DFT results

When triclinic AgSnF6 (P-1) is calculated with r²SCAN, the Bader partial charge averaged over Ag sites is 1.37 e, the Bader partial charge averaged over Sn sites is 2.85 e and the Bader partial charge averaged over F sites is -0.70 e.
When orthorhombic CsAlH4 (Pnma) is calculated with r²SCAN, the Bader partial charge averaged over Cs sites is 0.85 e, the Bader partial charge averaged over Al sites is 2.27 e and the Bader partial charge averaged over H sites is -0.78 e.
When triclinic C22H4F8O2 (P-1) is calculated with r²SCAN+rVV10, the Bader partial charge averaged over C sites is 0.32 e, the Bader partial charge averaged over H sites is 0.14 e, the Bader partial charge averaged over O sites is -1.18 e and the Bader partial charge averaged over F sites is -0.67 e.
We ran r²SCAN+rVV10 on La4As2S9 (Pbcn) and found that its Bader partial charge averaged over La sites is 1.94 e, its Bader partial charge averaged over As sites is 0.80 e and its Bader partial charge averaged over S sites is -1.04 e.
When monoclinic C12H22Br2 (C2/c) is calculated with r²SCAN+rVV10, the Bader partial charge averaged over C sites is -0.01 e, the Bader partial charge averaged over H sites is 0.02 e and the Bader partial charge averaged over Br sites is -0.20 e.
We ran r²SCAN on tetragonal Hf4VRu5 (P4/mmm) and found that its Bader partial charge averaged over Hf sites is 1.57 e, its Bader partial charge averaged over V sites is 1.07 e and its Bader partial charge averaged over Ru sites is -1.47 e.
We ran r²SCAN on tetragonal YMg6Ti (P4/mmm) and found that its Bader partial charge averaged over Y sites is 0.83 e, its Bader partial charge averaged over Mg sites is 0.17 e and its Bader partial charge averaged over Ti sites is -1.84 e.
When monoclinic Ba3RhIn3 (C2/m) is calculated with r²SCAN, the Bader partial charge averaged over Ba sites is 1.12 e, the Bader partial charge averaged over Rh sites is -1.20 e and the Bader partial charge averaged over In sites is -0.72 e.
We ran r²SCAN+U on trigonal Ba3SrFe2O9 (P-3m1) and found that its Bader partial charge averaged over Ba sites is 1.59 e, its Bader partial charge averaged over Sr sites is 1.58 e, its Bader partial charge averaged over Fe sites is 1.96 e and its Bader partial charge averaged over O sites is -1.14 e.
We ran r²SCAN on tetragonal Ca5AgZn2 (I4/mcm) and found that its Bader partial charge averaged over Ca sites is 1.24 e, its Bader partial charge averaged over Ag sites is -2.57 e and its Bader partial charge averaged over Zn sites is -1.79 e.
When HgPd3O6 (Cmmm) is calculated with r²SCAN, the Bader partial charge averaged over Hg sites is 1.12 e, the Bader partial charge averaged over Pd sites is 1.33 e and the Bader partial charge averaged over O sites is -0.85 e.
When Ca2Ni3RuAs4 (P-4m2) is calculated with r²SCAN, the Bader partial charge averaged over Ca sites is 1.41 e, the Bader partial charge averaged over Ni sites is -0.13 e, the Bader partial charge averaged over Ru sites is -0.29 e and the Bader partial charge averaged over As sites is -0.54 e.
When tetragonal TaNbNiPt (P4mm) is calculated with r²SCAN, the Bader partial charge averaged over Ta sites is 0.90 e, the Bader partial charge averaged over Nb sites is 0.84 e, the Bader partial charge averaged over Ni sites is -0.49 e and the Bader partial charge averaged over Pt sites is -1.26 e.
When triclinic Li4PdP2S8 (P-1) is calculated with r²SCAN, the Bader partial charge averaged over Li sites is 0.90 e, the Bader partial charge averaged over Pd sites is 0.39 e, the Bader partial charge averaged over P sites is 1.57 e and the Bader partial charge averaged over S sites is -0.89 e.
We ran r²SCAN on orthorhombic USeS (Pnma) and found that its Bader partial charge averaged over U sites is 2.08 e, its Bader partial charge averaged over Se sites is -1.01 e and its Bader partial charge averaged over S sites is -1.07 e.
When V2BrCl3 (C2/m) is calculated with r²SCAN+U+rVV10, the Bader partial charge averaged over V sites is 1.41 e, the Bader partial charge averaged over Br sites is -0.65 e and the Bader partial charge averaged over Cl sites is -0.72 e.
We ran r²SCAN+U on orthorhombic SrCo2Fe(PO4)3 (Imma) and found that its Bader partial charge averaged over Sr sites is 1.72 e, its Bader partial charge averaged over Co sites is 1.48 e, its Bader partial charge averaged over Fe sites is 2.04 e, its Bader partial charge averaged over P sites is 3.87 e and its Bader partial charge averaged over O sites is -1.53 e.
When EuWF6 (C2/m) is calculated with r²SCAN+U, the Bader partial charge averaged over Eu sites is 2.00 e, the Bader partial charge averaged over W sites is 2.59 e and the Bader partial charge averaged over F sites is -0.76 e.
When monoclinic La2RuCu (P2_1/m) is calculated with r²SCAN, the Bader partial charge averaged over La sites is 1.17 e, the Bader partial charge averaged over Ru sites is -1.49 e and the Bader partial charge averaged over Cu sites is -0.85 e.
When hexagonal ScPdPt (P6_3/mmc) is calculated with r²SCAN, the Bader partial charge averaged over Sc sites is 1.68 e, the Bader partial charge averaged over Pd sites is -0.71 e and the Bader partial charge averaged over Pt sites is -0.97 e.
We ran r²SCAN on rhombohedral Na4Ce3SnS8 (R-3m) and found that its Bader partial charge averaged over Na sites is 0.87 e, its Bader partial charge averaged over Ce sites is 1.93 e, its Bader partial charge averaged over Sn sites is 1.10 e and its Bader partial charge averaged over S sites is -1.29 e.
We ran r²SCAN on monoclinic AgPtTeO6 (C2/c) and found that its Bader partial charge averaged over Ag sites is 1.11 e, its Bader partial charge averaged over Pt sites is 1.69 e, its Bader partial charge averaged over Te sites is 3.30 e and its Bader partial charge averaged over O sites is -1.02 e.
When monoclinic Ca2LaPtO6 (P2_1/c) is calculated with r²SCAN, the Bader partial charge averaged over Ca sites is 1.60 e, the Bader partial charge averaged over La sites is 2.09 e, the Bader partial charge averaged over Pt sites is 1.81 e and the Bader partial charge averaged over O sites is -1.18 e.
When rhombohedral SrAg2PbBr6 (R-3) is calculated with r²SCAN+rVV10, the Bader partial charge averaged over Ag sites is 0.51 e, the Bader partial charge averaged over Sr sites is 1.59 e, the Bader partial charge averaged over Pb sites is 1.22 e and the Bader partial charge averaged over Br sites is -0.64 e.